Computed values

Task: estimate the r2SCAN meta-GGA result for antifluorite Mg2Sn in Fm-3m (on the r2SCAN+D4 structure) (remark: of the electrons alone, at long wavelengths).
Answer: refractive index 3.87 and n_max − n_min 0.000
Measurements on it find a refractive index of 4.2 (at 550 nm, approximate value).

Q: What does r2SCAN with independent particles and HSE06's gap, where absorption reaches 1 per μm give for Ag2MoI4O14 in C2/c (r2SCAN-optimized structure) (remark: by direct transitions alone, 0.16 eV above the indirect gap)?
A: The calculated optical band gap is 3.36 eV.

Q: What does GGA-PBEsol give for corundum-type Mg4Ta2O9?
A: The highest phonon frequency as q → 0 including the nonanalytic term is 801 cm⁻¹.

Task: estimate the r2SCAN meta-GGA result for Cs2SnI6 in Fm-3m.
Answer: E_form -1.07 eV per atom